{"compound": "GaNbO4", "space_group": "C2/m", "system": "(001) surface plane, 12.6 Å thick layer", "method": "optB88-vdW", "conduction band minimum below the vacuum level [eV]": 3.91}
{"compound": "TaNbW2S8", "system": "atomically thin sheet", "method": "DFT (PBE)", "near-Fermi-level density of states (DOS, window half-width ≈ 0.4 eV) [states/eV per atom]": 0.421, "enthalpy of mixing from the two-dimensional end members NbWS4 and TaWS4 of the same structure type [meV per atom]": -0.354}
{"compound": "AuSbTe2", "space_group": "R3m", "system": "(11-20) surface plane, 8.3 Å thick layer", "method": "PBE+D3(BJ)", "near-Fermi-level density of states (DOS, window half-width ≈ 0.2 eV) [states/eV per atom]": 0.578}
{"compound": "Pt2NiCd", "space_group": "C2/m", "system": "(010) surface plane, 6.9 Å thick layer", "method": "r2SCAN meta-GGA", "WF [eV]": 4.50}
{"compound": "InGaP2N4O2", "space_group": "P1", "method": "SevenNet-l3i5 (machine-learned potential)", "GH [GPa]": 51.11, "VRH Young's modulus [GPa]": 132.1, "highest phonon frequency at q = 0 for the cell used in the calculation [1/cm]": 1098, "excess enthalpy over a mechanical mixture of Cm GaPN2O and Cm InPN2O [meV per atom]": 5.690, "Poisson's ratio νH in the Hill approximation": 0.292, "polycrystalline P-wave velocity [km s⁻¹]": 6.341}
{"compound": "GeC3", "space_group": "P-4m2", "method": "DFT (PBE)", "crystal density [g/cm^3]": 5.180, "average nearest-neighbor distance [Å]": 1.729, "average distance d_avg from Ge to the 4 nearest atoms [Å]": 1.914, "average distance d_avg from C to the 4 nearest atoms [Å]": 1.749}
{"compound": "Ga", "space_group": "R-3m", "system": "(0001) surface plane, 18.4 Å thick layer", "method": "r2SCAN meta-GGA", "near-Fermi-level density of states (DOS, window half-width ≈ 0.2 eV) [states/eV per atom]": 0.369}
{"compound": "TaNbO5", "space_group": "Pmm2", "system": "N_O (site 3 of 6), dopant: N, 5%", "method": "DFT (PBEsol)", "cell parameter a [Å]": 3.832, "length of lattice vector b [Å]": 12.97, "lattice parameter c [Å]": 3.923, "mean dopant–neighbour distance over the 2 closest atoms [Å]": 1.996, "volume change per atom [%]": 0.664}
{"compound": "B2 ZrRu", "system": "V_Ru^0, 32 atoms per supercell", "method": "optB86b-vdW", "near-Fermi-level density of states (DOS, window half-width ≈ 0.4 eV) [states/eV per atom]": 0.426}
{"compound": "GeSiO4", "space_group": "P-421m", "method": "PBE0@PBE", "computed minimum vertical band gap [eV]": 5.723}
{"compound": "ZnGeO2", "system": "atomically thin sheet", "method": "DFT (PBE)", "remark": "doubtful", "VBM depth below vacuum [eV]": 4.92}
{"compound": "ZnIn2Se4", "space_group": "I-4", "method": "DFT (PBEsol)", "cell parameter a [Å]": 5.679, "lattice parameter c [Å]": 11.51, "experiment": "a = 5.711, c = 11.42 Å (defect chalcopyrite, 298 K)"}